Calculated properties

Q: What does HSE06 give for Sn3MnO [Pm-3m]?
A: The E_f is -0.06 eV/atom.

Task: estimate the vdW-DF3-opt1 result for NbW2C (niobium tungsten carbide) [#63].
Answer: E_f 0.02 eV/atom

Task: estimate the OFR2 result for HgSnSe (mercury tin selenide) [#67].
Answer: density of states within about 0.2 eV of the Fermi energy 0.126 states/eV per atom

Q: What does r2SCAN give for ZnZr3 [P63/mmc] (on the lattice of MgZr3)?
A: The mean NN distance is 3.086 Å and the mean bond length between the Zn site and its 12 nearest neighbours is 3.153 Å.

Task: estimate the r2SCAN result for Ca2SnGeS4 [#10].
Answer: mh* (harmonic average over directions) 0.366 m₀

Task: estimate the LAK result for the Co-Pt-Ni compound Co3PtNi2 [#156].
Answer: net spin moment 1.23 Bohr magnetons per atom

Task: estimate the MS-B86bl result for the Zr-Co-Al compound Zr2Co3Al [#166].
Answer: density of states within about 0.2 eV of the Fermi energy 0.790 states/eV per atom

Q: What does HSE06 give for Eu2O2Se [#164] (-1% uniaxial deformation along [11-20])?
A: The net spin moment is 2.40 Bohr magnetons per atom.